Relaxed structures from a DFT study of cyclo[C(CC)CCCHCH] adsorbed on Al/Ru-terminated RuAl(110)

They can include metastable forms and reference structures, such as a clean host or a free molecule. Learned potentials proposed many of the starting structures, and made any amorphous part.

A slab (Al32C7H2Ru32), relaxed in rev-vdW-DF2 with the first 32 atoms held:
73
Lattice="10.3674 0 0 -3.4558 9.7744 0 0 0 22.5" pbc="T T F"
Ru 0.864 1.222 6
Al 3.456 1.222 6
Ru 6.048 1.222 6
Al 8.639 1.222 6
Al 0 3.665 6
Ru 2.592 3.665 6
Al 5.184 3.665 6
Ru 7.776 3.665 6
Ru -0.864 6.109 6
Al 1.728 6.109 6
Ru 4.32 6.109 6
Al 6.912 6.109 6
Al -1.728 8.553 6
Ru 0.864 8.553 6
Al 3.456 8.553 6
Ru 6.048 8.553 6
Al 0 0 8.116
Ru 2.592 0 8.116
Al 5.184 0 8.116
Ru 7.776 0 8.116
Ru -0.864 2.444 8.116
Al 1.728 2.444 8.116
Ru 4.32 2.444 8.116
Al 6.912 2.444 8.116
Al -1.728 4.887 8.116
Ru 0.864 4.887 8.116
Al 3.456 4.887 8.116
Ru 6.048 4.887 8.116
Ru -2.592 7.331 8.116
Al 0 7.331 8.116
Ru 2.592 7.331 8.116
Al 5.184 7.331 8.116
Ru 0.882 1.217 10.236
Al 3.463 1.219 10.245
Ru 6.052 1.245 10.208
Al 8.653 1.238 10.211
Al 0.009 3.667 10.194
Ru 2.593 3.666 10.237
Al 5.178 3.659 10.219
Ru 7.78 3.677 10.192
Ru -0.886 6.087 10.17
Ru 4.304 6.105 10.213
Al 6.887 6.099 10.223
Al 3.47 8.541 10.203
Al -1.74 8.564 10.217
Ru 6.046 8.553 10.188
Al 1.727 6.1 10.253
Ru 0.854 8.556 10.254
Al -0.196 7.307 12.163
Al 1.979 9.736 12.212
Al -0.012 0.073 12.316
Al 6.948 2.436 12.309
Ru -0.854 2.538 12.294
Al 1.687 2.53 12.3
Al 3.482 4.835 12.315
Ru 6.033 4.835 12.307
Al 8.59 4.934 12.342
Al 5.138 7.273 12.349
Ru 7.664 7.358 12.289
Ru 4.441 9.758 12.283
Ru 2.594 7.319 12.417
Ru 4.267 2.366 12.453
Ru 0.835 4.968 12.47
Ru -0.95 9.709 12.572
C 4.259 0.586 13.745
C 1.083 6.515 13.685
C 1.183 7.836 13.919
C 3.185 1.508 13.98
C 0.425 9.032 14.241
C 2.125 0.774 14.642
C -0.931 9.174 14.758
H 1.187 1.185 15.015
H -1.514 8.376 15.217

A slab (Al32C7H2Ru32), relaxed in rev-vdW-DF2 with the first 32 atoms held:
73
Lattice="10.3674 0 0 -3.4558 9.7744 0 0 0 22.5" pbc="T T F"
Ru 0.864 1.222 6
Al 3.456 1.222 6
Ru 6.048 1.222 6
Al 8.639 1.222 6
Al 0 3.665 6
Ru 2.592 3.665 6
Al 5.184 3.665 6
Ru 7.776 3.665 6
Ru -0.864 6.109 6
Al 1.728 6.109 6
Ru 4.32 6.109 6
Al 6.912 6.109 6
Al -1.728 8.553 6
Ru 0.864 8.553 6
Al 3.456 8.553 6
Ru 6.048 8.553 6
Al 0 0 8.116
Ru 2.592 0 8.116
Al 5.184 0 8.116
Ru 7.776 0 8.116
Ru -0.864 2.444 8.116
Al 1.728 2.444 8.116
Ru 4.32 2.444 8.116
Al 6.912 2.444 8.116
Al -1.728 4.887 8.116
Ru 0.864 4.887 8.116
Al 3.456 4.887 8.116
Ru 6.048 4.887 8.116
Ru -2.592 7.331 8.116
Al 0 7.331 8.116
Ru 2.592 7.331 8.116
Al 5.184 7.331 8.116
Ru 0.843 1.215 10.182
Al 3.461 1.207 10.23
Ru 6.027 1.245 10.221
Al 8.627 1.197 10.221
Al -0.011 3.674 10.223
Ru 2.577 3.662 10.233
Al 5.182 3.662 10.241
Ru 7.768 3.652 10.199
Al 1.706 6.099 10.218
Ru 4.333 6.146 10.171
Al 6.928 6.096 10.155
Ru 6.05 8.537 10.2
Al -1.73 8.56 10.226
Al 3.467 8.598 10.165
Ru -0.841 6.129 10.285
Ru 0.876 8.515 10.299
Al 3.456 5.011 12.105
Ru 2.512 0.044 12.314
Al 5.119 0.083 12.344
Al 1.745 2.408 12.279
Al 6.958 2.406 12.313
Ru 9.517 2.382 12.282
Al 8.63 4.825 12.277
Ru 7.643 7.257 12.271
Ru 2.602 7.355 12.348
Ru 4.242 9.727 12.314
Ru 6.09 4.898 12.392
Al 5.118 7.329 12.351
Al 6.858 9.725 12.353
Ru 4.313 2.508 12.457
Al -0.203 7.44 12.515
Ru 0.815 4.788 12.56
C 4.744 4.256 13.633
C 2.076 6.089 13.834
C 3.514 3.924 14.018
C 0.658 6.402 14.032
C 2.299 4.682 14.28
C 0.05 5.225 14.614
C 1.024 4.177 14.722
H -0.982 5.149 14.958
H 0.862 3.19 15.156
